DFT results

r2SCAN meta-GGA predicts that an O atom (bonded to 2 In and 1 Ga; 3.90 Å from the defect) at an O vacancy (charge +2; the missing O was bonded to 2 In and 1 Zn; nearest metals In at 2.2 Å, Zn at 2.3 Å, In at 2.4 Å, Ga at 3.2 Å and In at 3.5 Å) in amorphous InGaZnO4 of low density (4.75 g/cm³) (remark: not checked against measurements; a learned potential made the glass; includes a lasting rearrangement of the glass; without the cell's charged background, about 0.2 eV higher per unit of positive charge; with the core hole its sign may differ) has an initial-state O 1s core-level shift (CLS) from the mean O binding energy in the defect-free film of 0.38 eV and a defect-induced initial-state shift in the O 1s binding energy of the same atom of 0.39 eV. transition-state theory on ωB97M-V//r2SCAN+rVV10 predicts that the reaction O-H* + MoO2Cl2 → O-MoO2Cl* + HCl at a full inhibitor layer of methanesulfonic acid (bound by MeSO3H + OH* → CH3SO3* + H2O; 3.4 per nm²) on amorphous SiO2 with 4.1 OH per nm² (1.45 nm² cell, gas at 10 Pa) (remark: not checked against measurements; one patch of a glass that a learned potential made; the slab has a lower form; with estimated vibrations) has a log10 of the net rate per site in s⁻¹ at 250 °C, ignoring competing reactions of -14.9, a log10 of the net rate per site in s⁻¹ at 400 °C, ignoring competing reactions of -11.7 and a log10 of the net rate per site in s⁻¹ at 550 °C, ignoring competing reactions of -9.6.